When the reaction Si-C + NH3 → Si-NH2 + H-C of one molecule with one Si-C bond in amorphous hydrogenated silicon carbide (a-SiC:H) containing 42 at.% hydrogen (Si$_{40}$C$_{44}$H$_{60}$ model) (at one typical 1.88 Å bond of the attacked SiC4 unit, leaving-group C attached to 2 H and 2 Si, its other bonds at 107°, 108° and 111° to this one) is calculated with rev-vdW-DF2 on r2SCAN+rVV10 geometries (remark: the same calculation in r2SCAN+rVV10 missed its lab check on reaction energies; the glass is a bond-switching model), the reaction energy relative to the gas-phase molecule and the pristine glass (negative = exothermic) is 1.31 eV.

We ran HSE06 ΔSCF on r2SCAN+rVV10 geometries on an Al atom (in CH3Al; bonded to C, and to 3 N of the surface) of reacted AlMe2Cl (split into CH3Al (on N), CH3 (on Si) and Cl (on Si)) on clean β-Si$_3$N$_4$(10$\bar{1}$0) surface (at a coverage of 0.76/nm²) (remark: not checked against measurements; other products may be lower) and found that its Al 2p3/2 photoelectron binding-energy shift ΔE$_b$, taking Al bonded to 2 C and Cl in gaseous AlCl(CH3)2 as zero is -0.88 eV.